Computed values

At the optB88-vdW//r2SCAN+rVV10 level, the reaction O-H* + HfI4 → O-HfI3* + HI at a full inhibitor layer of acetic acid (bound by AcOH + OH* → C2H3O2* + H2O; 3.4 per nm²), less one molecule per cell, on amorphous SiO2 with 4.1 OH per nm² (1.45 nm² cell) (remark: not checked against measurements; one patch of a glass that a learned potential made; the separated products may be too high; the slab has a lower form) shows an overall reaction energy, separated reactants to separated products of -0.99 eV.
At the a collision-limit estimate on r2SCAN-D4//PBE0-D3(BJ) level, the gas-phase reaction AsMe2(nPr) → AsMe2 + nPr (remark: not checked against measurements) shows an upper limit of log10 k∞ (k∞ in s⁻¹) at 200 °C of -6.4, an upper limit of log10 k∞ (k∞ in s⁻¹) at 300 °C of -1.9 and an upper limit of log10 k∞ (k∞ in s⁻¹) at 400 °C of 1.3.